Calculated properties

According to harmonic transition-state theory on rev-vdW-DF2, CH2CH* → CH2C* + H* on the Si-terminated tetragonal WSi2(112) surface (remark: this method missed its lab check on barriers; the barrier may be too low, as DFT didn't follow the whole path) has a log10 of the forward rate constant in s⁻¹ (200 °C) of 4.0, a log10 of the forward rate constant in s⁻¹ (300 °C) of 5.7 and a log10 of the forward rate constant in s⁻¹ (400 °C) of 6.8.

At the ωB97X-D3(BJ) level, the gas-phase reaction Ru(C2H5)Cp(CO) + SiH3NHSiH3 → RuH(N(SiH3)2)(C2H5)Cp(CO) (second reactant: a molecular model of an imide bridge; surface modeled: silicon nitride) shows a Hirshfeld charge on the Ru in the first reactant of 0.29 e, a H-N distance (reacting bond in the second reactant) of 1.01 Å and a H-N Mayer bond order (reacting bond in the second reactant) of 0.91.